Q: What does r²SCAN+rVV10 give for I4/mcm AgAuF4(100) on Cmcm Ta3N5(110)?
A: The W_sep is 1.04 J/m^2, the minimum interfacial distance is 1.96 Å and the dipole potential step across the interface is 1.20 eV.